Mn2IrTe6 (space group P-31m), 193Ir Mössbauer spectrum
functional: r2SCAN+rVV10
nuclear quadrupole splitting of Ir: 0.57 mm/s
Ir-site Vzz: 3.69 ×10²¹ V/m²
iridium electric field gradient (EFG) asymmetry parameter: 0.00

Al2 Au1 Pd1 (space group P4/mmm), 197Au Mössbauer resonance
functional: r²SCAN
nuclear quadrupole splitting of Au: -0.54 mm/s
Au-site Vzz: -5.09 ×10²¹ V/m²
gold electric field gradient (EFG) asymmetry parameter: 0.00

Ir1 La2 O7 Rb2 (space group R-3c), 193Ir Mössbauer resonance
functional: r²SCAN
nuclear quadrupole splitting of Ir: 0.92 mm/s
Ir-site Vzz: 5.97 ×10²¹ V/m²
iridium electric field gradient (EFG) asymmetry parameter: 0.03

Au1 Ge5 Se4 (space group I4/mmm), 197Au Mössbauer resonance
functional: r²SCAN
nuclear quadrupole splitting of Au: -0.24 mm/s

NiRu2IrAl4 (space group R-3m), 193Ir Mössbauer spectrum
functional: r²SCAN
nuclear quadrupole splitting of Ir: -0.10 mm/s
Ir-site Vzz: -0.63 ×10²¹ V/m²
iridium electric field gradient (EFG) asymmetry parameter: 0.00

Ca1 Ir2 Ta1 Ti1 (space group I-4m2), 193Ir Mössbauer resonance
functional: r²SCAN
nuclear quadrupole splitting of Ir: -4.03 mm/s
Ir-site Vzz: -25.9 ×10²¹ V/m²
iridium electric field gradient (EFG) asymmetry parameter: 0.22

Au1 Te4 Y5 (space group I4/m), 197Au Mössbauer resonance
functional: r2SCAN+rVV10
nuclear quadrupole splitting of Au: -1.94 mm/s
Au-site Vzz: -18.2 ×10²¹ V/m²
gold electric field gradient (EFG) asymmetry parameter: 0.00

Ga8 Ir1 Pt2 (space group C2/m), 193Ir Mössbauer resonance
functional: r²SCAN
nuclear quadrupole splitting of Ir: 2.92 mm/s
Ir-site Vzz: 18.4 ×10²¹ V/m²
iridium electric field gradient (EFG) asymmetry parameter: 0.41

Ga1 Ir2 La2 (space group Immm), 193Ir Mössbauer resonance
functional: r²SCAN
nuclear quadrupole splitting of Ir: 6.03 mm/s
Ir-site Vzz: 36.3 ×10²¹ V/m²
iridium electric field gradient (EFG) asymmetry parameter: 0.70

Ir1 La3 Pd2 Sn3 (space group P-62m), 193Ir Mössbauer resonance
functional: r²SCAN
nuclear quadrupole splitting of Ir: 0.51 mm/s
Ir-site Vzz: 3.31 ×10²¹ V/m²
iridium electric field gradient (EFG) asymmetry parameter: 0.00

Au1 La2 Pd4 Si3 (space group P-4m2), 197Au Mössbauer resonance
functional: r²SCAN
nuclear quadrupole splitting of Au: 1.82 mm/s
Au-site Vzz: 17.2 ×10²¹ V/m²
gold electric field gradient (EFG) asymmetry parameter: 0.00

YAu2Ge2 (space group I4/mmm), 197Au Mössbauer spectrum
functional: r²SCAN
nuclear quadrupole splitting of Au: -0.94 mm/s
Au-site Vzz: -8.90 ×10²¹ V/m²
gold electric field gradient (EFG) asymmetry parameter: 0.00

Au2 Zn9 Zr3 (space group Immm), 197Au Mössbauer resonance
functional: r²SCAN
nuclear quadrupole splitting of Au: -1.52 mm/s
Au-site Vzz: -14.3 ×10²¹ V/m²
gold electric field gradient (EFG) asymmetry parameter: 0.16

Ir1 Te12 V5 (space group Cm), 193Ir Mössbauer resonance
functional: r2SCAN+rVV10
nuclear quadrupole splitting of Ir: -0.80 mm/s
Ir-site Vzz: -4.88 ×10²¹ V/m²
iridium electric field gradient (EFG) asymmetry parameter: 0.61

Zr2Ir2Au (space group P4/mbm), 197Au Mössbauer spectrum
functional: r²SCAN
nuclear quadrupole splitting of Au: 2.98 mm/s
Au-site Vzz: 28.1 ×10²¹ V/m²
gold electric field gradient (EFG) asymmetry parameter: 0.00

Au1 Bi1 Sb2 (space group C2/m), 197Au Mössbauer resonance
functional: r2SCAN+rVV10
nuclear quadrupole splitting of Au: -1.61 mm/s
Au-site Vzz: -14.7 ×10²¹ V/m²
gold electric field gradient (EFG) asymmetry parameter: 0.47